crystal  space group  case  theory  remark  result
MgO  Fm-3m  N on O's site next to a vacancy of Mg, charge -1, spin 1, about C2v symmetry, nucleus: O with 6 Mg at 2.10 to 2.11 Å, 5.93 Å from the atom with the most spin, mean of 2 alike  DD-PBE0 on HSE06 geometries  -  isotropic ¹⁷O hyperfine coupling a -0.18 MHz; axial ¹⁷O hyperfine coupling b (A∥ = a + 2b) -0.17 MHz; quadrupole coupling eQVzz/h of ¹⁷O -0.14 MHz; net spin on the atom (in its Voronoi cell) 0.001 electrons
monoclinic zirconium oxide  -  aluminum-vacancy pair (AlZr–VO), charge +2, spin 1/2, on the O site with 3 Zr at a mean 2.09 Å, about C1 symmetry, nucleus: O with 3 Zr at 2.07 to 2.16 Å, 2.76 Å from the atom with the most spin  r2SCAN on HSE06 geometries  in a test radical the isotropic part was over 25% off the all-electron value  isotropic ¹⁷O hyperfine coupling a -7.20 MHz; axial ¹⁷O hyperfine coupling b (A∥ = a + 2b) -4.33 MHz
zircon (ZrSiO4)  -  aluminum-hydrogen pair (Al_{Si}–H_{i}), charge -1, spin 1/2, about C1 symmetry, nucleus: O with 1 Si at 1.61 Å and 2 Zr at 2.17 to 2.19 Å, 2.17 Å from the atom with the most spin  r2SCAN on HSE06 geometries  this charge is never the stable one; in a test radical the isotropic part was over 25% off the all-electron value  isotropic ¹⁷O hyperfine coupling a 0.99 MHz; axial ¹⁷O hyperfine coupling b (A∥ = a + 2b) -1.35 MHz
anatase titania  -  chromium-on-titanium substitution (CrTi), charge +1, spin 1/2, about Cs symmetry, nucleus: O with 3 Ti at 1.92 to 2.00 Å, 4.1 Å from the atom with the most spin, mean of 2 alike  r2SCAN on HSE06 geometries  in a test radical the isotropic part was over 25% off the all-electron value  isotropic ¹⁷O hyperfine coupling a 0.67 MHz; axial ¹⁷O hyperfine coupling b (A∥ = a + 2b) 0.44 MHz
baddeleyite-type hafnium dioxide  -  lanthanum-lutetium pair (LaHf–LuHf), charge -1, spin 1/2, about C1 symmetry, nucleus: O with 1 O at 2.13 Å, 3 Hf at 2.19 to 2.21 Å and 1 Lu at 2.47 Å, 2.13 Å from the atom with the most spin  r2SCAN on HSE06 geometries  this charge is never the stable one; in a test radical the isotropic part was over 25% off the all-electron value  isotropic ¹⁷O hyperfine coupling a -86.7 MHz; axial ¹⁷O hyperfine coupling b (A∥ = a + 2b) -61.7 MHz
zircon-type hafnium orthosilicate  -  lanthanum-yttrium pair (LaHf–YHf), charge 0, spin 1, about C1 symmetry, nucleus: O with 1 Si at 1.66 Å and 2 Hf at 2.18 to 2.29 Å, 2.26 Å from the atom with the most spin  PBEsol on HSE06 geometries  the defect's images may have set the spin's place  isotropic ¹⁷O hyperfine coupling a -16.4 MHz; axial ¹⁷O hyperfine coupling b (A∥ = a + 2b) -23.7 MHz; quadrupole coupling eQVzz/h of ¹⁷O 3.35 MHz; net spin on the atom (in its Voronoi cell) 0.297 electrons
θ-Al2O3  C2/m  Ga on Al's site next to a vacancy of O, charge +1, spin 1/2, on the Al site with 4 O at a mean 1.77 Å and the O site with 3 Al at a mean 1.83 Å, about Cs symmetry, nucleus: O with 3 Al at 1.76 to 1.83 Å, 3.34 Å from the atom with the most spin, mean of 2 alike  HSE06  this charge is never the stable one  isotropic ¹⁷O hyperfine coupling a -10.7 MHz; axial ¹⁷O hyperfine coupling b (A∥ = a + 2b) -2.45 MHz; quadrupole coupling eQVzz/h of ¹⁷O 4.30 MHz; field-gradient asymmetry η 0.34; net spin on the atom (in its Voronoi cell) 0.021 electrons; net s spin on the atom (in its PAW sphere) 0.001 electrons
cubic indium sesquioxide  -  magnesium-molybdenum pair (MgIn–MoIn), charge +1, spin 1/2, on the In site with 6 O at a mean 2.18 Å and the In site with 6 O at a mean 2.19 Å, about C1 symmetry, nucleus: O with 1 Mo at 1.97 Å and 3 In at 2.27 to 2.36 Å, 1.97 Å from the atom with the most spin  PBEsol on HSE06 geometries  -  isotropic ¹⁷O hyperfine coupling a -5.14 MHz; axial ¹⁷O hyperfine coupling b (A∥ = a + 2b) -6.30 MHz; quadrupole coupling eQVzz/h of ¹⁷O 1.95 MHz; net spin on the atom (in its Voronoi cell) 0.045 electrons
beta-gallia  C2/m, monoclinic  selenium-on-oxygen substitution (SeO), charge +3, spin 1/2, on the O site with 3 Ga at a mean 1.91 Å, about C1 symmetry, nucleus: O with 3 Ga at 1.87 to 2.00 Å, 2.57 Å from the atom with the most spin  PBEsol on HSE06 geometries  this charge is never the stable one  isotropic ¹⁷O hyperfine coupling a -36.4 MHz; axial ¹⁷O hyperfine coupling b (A∥ = a + 2b) -24.0 MHz; quadrupole coupling eQVzz/h of ¹⁷O 3.29 MHz; net spin on the atom (in its Voronoi cell) 0.155 electrons
alpha-quartz germanium oxide  P3_121, trigonal  nitrogen-hydrogen pair (N_{O}–H_{i}), charge +1, spin 1/2, about C1 symmetry, nucleus: O with 2 Ge at 1.74 to 1.75 Å, 3.28 Å from the atom with the most spin  HSE06  -  isotropic ¹⁷O hyperfine coupling a -2.03 MHz; axial ¹⁷O hyperfine coupling b (A∥ = a + 2b) -1.13 MHz; quadrupole coupling eQVzz/h of ¹⁷O -7.40 MHz; field-gradient asymmetry η 0.64; net spin on the atom (in its Voronoi cell) 0.005 electrons; net p spin on the atom (in its PAW sphere) 0.004 electrons
cubic Y2O3  Ia-3  Ca on Y's site next to N on O's site, charge +2, spin 1, on the Y site with 6 O at a mean 2.28 Å, about C1 symmetry, nucleus: O with 4 Y at 2.28 to 2.31 Å, 2.89 Å from the atom with the most spin  HSE06  -  isotropic ¹⁷O hyperfine coupling a -2.60 MHz; axial ¹⁷O hyperfine coupling b (A∥ = a + 2b) -2.27 MHz; quadrupole coupling eQVzz/h of ¹⁷O 0.93 MHz; field-gradient asymmetry η 0.80; net spin on the atom (in its Voronoi cell) 0.024 electrons; net s spin on the atom (in its PAW sphere) 0.001 electrons
α-quartz silicon dioxide  P3_221, trigonal  sulfur-vacancy pair (SO–VO), charge +1, spin 1/2, about C1 symmetry, nucleus: O with 2 Si at 1.61 to 1.62 Å, 3.19 Å from the atom with the most spin  PBEsol on HSE06 geometries  this charge is never the stable one  isotropic ¹⁷O hyperfine coupling a -14.1 MHz; axial ¹⁷O hyperfine coupling b (A∥ = a + 2b) -1.75 MHz; quadrupole coupling eQVzz/h of ¹⁷O -5.16 MHz; net spin on the atom (in its Voronoi cell) 0.027 electrons
HfZrO4  Pc  Ta on Hf's site next to Y on Zr's site, polar orthorhombic phase, Hf and Zr in alternate (001) planes, charge +1, spin 1/2, about C1 symmetry, nucleus: O with 2 Hf at 2.05 to 2.28 Å and 1 Zr at 2.17 Å, 2.39 Å from the atom with the most spin  PBEsol on HSE06 geometries  a lower, rearranged state exists  isotropic ¹⁷O hyperfine coupling a -20.6 MHz; axial ¹⁷O hyperfine coupling b (A∥ = a + 2b) -41.0 MHz; quadrupole coupling eQVzz/h of ¹⁷O -3.89 MHz; net spin on the atom (in its Voronoi cell) 0.266 electrons
tetragonal SrTiO3  I4/mcm  Ag on Ti's site, charge 0, spin 1/2, about C1 symmetry, nucleus: O with 1 Ti at 1.96 Å, 1 Ag at 1.99 Å and 3 Sr at 2.62 to 2.82 Å, 1.99 Å from the atom with the most spin  HSE06  this charge is never the stable one; some of the distortion may be the host's own  isotropic ¹⁷O hyperfine coupling a -15.0 MHz; axial ¹⁷O hyperfine coupling b (A∥ = a + 2b) -5.98 MHz; quadrupole coupling eQVzz/h of ¹⁷O -7.95 MHz; field-gradient asymmetry η 0.02; net spin on the atom (in its Voronoi cell) 0.032 electrons; net s spin on the atom (in its PAW sphere) 0.002 electrons
rutile stannic oxide  -  aluminum-zinc pair (AlSn–ZnSn), charge -2, spin 1/2, about Cs symmetry, nucleus: O with 1 Al at 1.96 Å and 2 Sn at 2.05 to 2.06 Å, 2.69 Å from the atom with the most spin, mean of 2 alike  HSE06  -  isotropic ¹⁷O hyperfine coupling a -3.39 MHz; axial ¹⁷O hyperfine coupling b (A∥ = a + 2b) -3.99 MHz; quadrupole coupling eQVzz/h of ¹⁷O 5.81 MHz; field-gradient asymmetry η 0.40; net spin on the atom (in its Voronoi cell) 0.020 electrons; net s spin on the atom (in its PAW sphere) 0.001 electrons
diamond (carbon)  -  boron-oxygen pair (BC–OC), charge 0, spin 1/2, about Cs symmetry, nucleus: O with 2 C at 1.48 Å and 1 B at 1.58 Å, part of the defect, 2.1 Å from the atom with the most spin  r2SCAN on HSE06 geometries  in a test radical the isotropic part was over 25% off the all-electron value  isotropic ¹⁷O hyperfine coupling a -171 MHz; axial ¹⁷O hyperfine coupling b (A∥ = a + 2b) -13.2 MHz